The (100) surface of YRh2Ga2 (P4/nmm) (6.3 Å film) was studied in HSE06 hybrid DFT, where its electron work function equals 4.2 eV.
the rhombohedral Zn2AgBa (11-20) surface (R3m) (6.7 Å thick film) was studied in HISS, where its electron work function equals 2.4 eV.
Within r²SCAN+D3(BJ), cubic Ag (Fm-3m) (remark: doubtful) is found to have a density of states N(E) averaged over approximately E_F ± 0.4 eV of 0.279 states/eV per atom.
the tetragonal Zr4HfC4N (110) surface (I4/mmm) (4.6 Å thick film) was studied in MACE-MPA-0 (machine-learned potential), where its γ_surf equals 2.0 J/m^2.
Within HSE06 hybrid DFT, monoclinic ZnMg5Hg2Cd2Se10 (Pm) (remark: doubtful: it includes the strain energy of another functional's geometry) is found to have an alloy formation enthalpy from the R3m parent compounds CdHgZn3Se5 and CdHgMg3Se5 of 2.483 meV/atom.
Within DFT (PBEsol), a neutral vacancy on the In sublattice in orthorhombic In2STe2 (Fdd2) (30-site supercell) is found to have a calculated widest gap in the density of states around E_F of 0.314 eV and a calculated gap between the highest occupied and lowest unoccupied levels of 0.314 eV.
monoclinic Ta2BaO6 (C2/m) was studied in DFT-LDA, where its harmonic mean of the directional hole effective masses equals 1.314 m₀.
trigonal Zr4S2Se5Te (P3m1) was studied in HSE06+D3(BJ), where its density of states N(E) averaged over approximately E_F ± 0.4 eV equals 0.122 states/eV per atom.
Within PET-OMat-S (machine-learned potential), a neutral vacancy on the In sublattice in tetragonal In4Au3La (P4/mmm) (32 atoms per supercell, pure elements as reference) is found to have an E_f of 0.8 eV.
S substituting for Se in GaPSe4 (P-42c) (1 in 32) was studied in r²SCAN+D3(BJ), where its a-axis length equals 6.090 Å, its c-axis lattice parameter equals 8.893 Å, its average distance from the dopant site to its 2 nearest neighbors equals 2.187 Å and its volumetric strain based on volume per atom equals -0.302 %.
Within DFT (PBEsol), the (110) surface of Ti5MoRu4 (P4/mmm) (8.6 Å film) is found to have an electron work function of 4.6 eV.
HfMn4As2 (P42/mnm) was studied in HSE06 hybrid DFT, where its calculated E_g equals 0.0 eV.
cubic MoNb2Ti (F-43m) was studied in DFT-LDA, where its density of states N(E) averaged over approximately E_F ± 0.2 eV equals 1.523 states/eV per atom and its mean magnitude of the group velocity on the Fermi surface equals 4.435 10⁵ m/s.
Within r2SCAN meta-GGA, a Fe atom occupying a Li lattice site (3-fold site) in anticotunnite Li2O (1/16 substitution) is found to have a total magnetization of the cell of 3 μ_B and a largest local magnetic moment (spin contribution) of 2.789 μ_B.
Within DFT (PBEsol), a neutral Sn-on-Ta antisite (site 2 of 2) in Ta3Sn (P4/mmm) (32-atom cell) is found to have a density of states N(E) averaged over approximately E_F ± 0.4 eV of 0.642 states/eV per atom.
The (110) surface of WCr (Pm-3m) (4.2 Å film) was studied in r2SCAN meta-GGA, where its density of states N(E) averaged over approximately E_F ± 0.2 eV equals 1.200 states/eV per atom.